Computed values

| crystal | symmetry | case | method | remark | result |
|---|---|---|---|---|---|
| baddeleyite (ZrO₂) | - | Y_Zr center, net magnetization 2 μB (q = +1), 1 μB (q = 0), metastable geometry for q = 0 | HISS | the same atoms are lower as another defect; such values missed their lab check | relaxation energy in charge state 0, from the equilibrium geometry of charge state +1 1.52 eV |
| zinc blende Si₀.₅Ge₀.₅ | - | Ag_Si center, chemically ordered alloy, total spin moment of 1 μ_B in the 0 charge state and 2 μ_B in the -1 charge state | HISS | the spin is unsure; such values missed their lab check | relaxation energy in charge state 0, from the equilibrium geometry of charge state -1 0.10 eV; Huang–Rhys factor in charge state 0, starting from the geometry of charge state -1 6.6; 1D effective phonon energy ħΩ, charge 0, 0/-1 CCD 16 meV; relaxation energy in charge state -1, from the equilibrium geometry of charge state 0 0.12 eV; Huang–Rhys factor in charge state -1, starting from the geometry of charge state 0 7.3; 1D effective phonon energy ħΩ, charge -1, 0/-1 CCD 17 meV |
| 4H-SiC | P6₃mc, hexagonal | complex of a scandium atom occupying a silicon lattice site and a vanadium atom occupying a silicon lattice site, both defects at cubic (k) sites of the Si sublattice, net magnetic moment 0 μB at q = 0 and 1 μB at q = -1, not the lowest-energy form but a metastable one at q = 0 | DD-r2SCAN | such values missed their lab check | relaxation energy in charge state 0, from the equilibrium geometry of charge state -1 0.36 eV; Huang–Rhys factor in charge state 0, starting from the geometry of charge state -1 4.1; 1D effective phonon energy ħΩ, charge 0, 0/-1 CCD 80 meV; relaxation energy in charge state -1, from the equilibrium geometry of charge state 0 0.36 eV; Huang–Rhys factor in charge state -1, starting from the geometry of charge state 0 4.2; 1D effective phonon energy ħΩ, charge -1, 0/-1 CCD 79 meV |
| C | Fd-3m | vacancy of C next to a vacancy of C, net spin 1 μB at charge +1 and 2 μB at charge 0 | HSE06 | the spin is unsure; such values missed their lab check | relaxation energy in charge state +1, from the equilibrium geometry of charge state 0 0.10 eV; Huang–Rhys factor in charge state +1, starting from the geometry of charge state 0 1.4; 1D effective phonon energy ħΩ, charge +1, +1/0 CCD 73 meV; relaxation energy in charge state 0, from the equilibrium geometry of charge state +1 0.11 eV; Huang–Rhys factor in charge state 0, starting from the geometry of charge state +1 1.5; 1D effective phonon energy ħΩ, charge 0, +1/0 CCD 78 meV |